{"compound": "orthorhombic Au2GeS4Si", "space_group": "#42", "method": "PET-OMat-S (machine-learned potential)", "remark": "without LO-TO splitting", "highest Γ-point phonon frequency [cm⁻¹]": 483}
{"compound": "trigonal O3Ti5Zr", "space_group": "#157", "method": "r2SCAN meta-GGA", "remark": "without LO-TO splitting", "highest Γ-point phonon frequency [cm⁻¹]": 503}
{"compound": "orthorhombic AsGaInP", "space_group": "#24", "method": "DFT (PBEsol)", "remark": "without LO-TO splitting", "highest Γ-point phonon frequency [cm⁻¹]": 340}
{"compound": "LiScCuAl", "space_group": "F-43m", "method": "rev-vdW-DF2", "remark": "without LO-TO splitting", "highest Γ-point phonon frequency [cm⁻¹]": 413}
{"compound": "tetragonal Cd2GeS4", "space_group": "#82", "method": "PET-MAD-S 1.6 (machine-learned potential)", "remark": "without LO-TO splitting", "highest Γ-point phonon frequency [cm⁻¹]": 375}
{"compound": "tetragonal AuPt2Zn3", "space_group": "#123", "method": "MACE-MPA-0 (machine-learned potential)", "remark": "without LO-TO splitting", "highest Γ-point phonon frequency [cm⁻¹]": 180}
{"compound": "tetragonal BrClPb", "space_group": "#129", "method": "r2SCAN meta-GGA", "remark": "without LO-TO splitting", "highest Γ-point phonon frequency [cm⁻¹]": 174}
{"compound": "cubic Ba2H6Ru", "space_group": "#225", "method": "PET-OMat-S (machine-learned potential)", "remark": "without LO-TO splitting", "highest Γ-point phonon frequency [cm⁻¹]": 1708}